First-principles data

compound & symmetry & case & method & remark & result \\
\hline
NbWRe2P4 & Pmm2 & 2 + 2 superlattice & DFT (PBEsol) & - & electronic DOS in a window of about ±0.4 eV centered on the Fermi energy 0.498 states/eV per atom \\
CuAuAgIn & P4/mmm & 2 + 2 superlattice & WC & - & electronic DOS in a window of about ±0.4 eV centered on the Fermi energy 0.267 states/eV per atom \\
TaNbVC₂ & R3m & - & MS2 & - & electronic DOS in a window of about ±0.4 eV centered on the Fermi energy 0.398 states/eV per atom \\
SrCa & Pmmm & (3,3) superlattice & DFT (PBEsol) & - & electronic DOS in a window of about ±0.4 eV centered on the Fermi energy 1.211 states/eV per atom; isotropically averaged Drude plasma energy 2.030 eV; direction-averaged ρλ 34.31 10⁻¹⁶ Ω m² \\
CrMo & Cmmm & 1 + 1 superlattice & DFT (r2SCAN) & - & electronic DOS in a window of about ±0.4 eV centered on the Fermi energy 0.725 states/eV per atom; isotropically averaged Drude plasma energy 7.439 eV; direction-averaged ρλ 6.152 10⁻¹⁶ Ω m² \\
Fe₂SeTe & P-6m2 & - & DFT (PBEsol) & - & electronic DOS in a window of about ±0.4 eV centered on the Fermi energy 1.079 states/eV per atom; electron spin polarization in an energy window around EF -43.69 %; maximum atom-resolved spin moment 2.201 Bohr magnetons \\
CoNiPtCu3 & P3m1 & 2 + 2 superlattice & DFT (r2SCAN) & - & electronic DOS in a window of about ±0.4 eV centered on the Fermi energy 0.668 states/eV per atom; electron spin polarization in an energy window around EF -49.35 %; maximum atom-resolved spin moment 2.005 Bohr magnetons \\
Pb₂CGe & R3m & - & WC & - & electronic DOS in a window of about ±0.4 eV centered on the Fermi energy 0.277 states/eV per atom \\
MoN & P63/mmc & - & DFT (PBEsol) & - & electronic DOS in a window of about ±0.4 eV centered on the Fermi energy 0.400 states/eV per atom \\
CeLaTa₂SeS & P4mm & (1,1) superlattice & MS2 & - & electronic DOS in a window of about ±0.4 eV centered on the Fermi energy 1.257 states/eV per atom \\
tantalum(IV) carbide (TaC) & P-62m & - & DFT (PBE) & - & electronic DOS in a window of about ±0.4 eV centered on the Fermi energy 0.556 states/eV per atom \\
FeCoNi & Pmm2 & (1,1) superlattice & WC & - & electronic DOS in a window of about ±0.4 eV centered on the Fermi energy 1.136 states/eV per atom; electron spin polarization in an energy window around EF -44.24 %; maximum atom-resolved spin moment 2.409 Bohr magnetons \\
HfVO₄ & Cmmm & (1,1) superlattice & DFT (PBEsol) & - & electronic DOS in a window of about ±0.4 eV centered on the Fermi energy 0.450 states/eV per atom; electron spin polarization in an energy window around EF 97.56 %; maximum atom-resolved spin moment 1.017 Bohr magnetons \\
PdNiGe2 & Pmn21 & - & DFT (PBE) & - & electronic DOS in a window of about ±0.4 eV centered on the Fermi energy 0.328 states/eV per atom \\
FeWSi₂ & Amm2 & - & DFT (PBE) & - & electronic DOS in a window of about ±0.4 eV centered on the Fermi energy 0.610 states/eV per atom; electron spin polarization in an energy window around EF -10.89 %; maximum atom-resolved spin moment 1.106 Bohr magnetons \\
NbVO₄ & Cmmm & (1,1) superlattice & DFT (PBEsol) & - & electronic DOS in a window of about ±0.4 eV centered on the Fermi energy 0.538 states/eV per atom; electron spin polarization in an energy window around EF 76.69 %; maximum atom-resolved spin moment 1.485 Bohr magnetons \\
GaAlBi2 & P3m1 & - & DFT (PBEsol) & - & electronic DOS in a window of about ±0.4 eV centered on the Fermi energy 0.085 states/eV per atom \\
TaNbC₂ & P-6m2 & - & DFT (PBEsol) & - & electronic DOS in a window of about ±0.4 eV centered on the Fermi energy 0.417 states/eV per atom \\
hcp Li & P63/mmc & - & LDA (VWN) & - & electronic DOS in a window of about ±0.4 eV centered on the Fermi energy 0.475 states/eV per atom \\
Sc₂TaVAl₂As₂ & Pm & (1,1) superlattice & DFT (PBE) & - & electronic DOS in a window of about ±0.4 eV centered on the Fermi energy 0.469 states/eV per atom \\
Mo₂NiAg & Pmm2 & - & DFT (PBEsol) & - & electronic DOS in a window of about ±0.4 eV centered on the Fermi energy 0.846 states/eV per atom \\
Ca3Pb & Pm-3m & - & AM05 & doubtful & electronic DOS in a window of about ±0.4 eV centered on the Fermi energy 0.384 states/eV per atom \\
Hf₂ZrCB₂ & P3m1 & - & WC & - & electronic DOS in a window of about ±0.4 eV centered on the Fermi energy 0.410 states/eV per atom \\
HfTiSi₂ & Pmc2₁ & (1,1) superlattice & DFT (r2SCAN) & - & electronic DOS in a window of about ±0.4 eV centered on the Fermi energy 0.323 states/eV per atom \\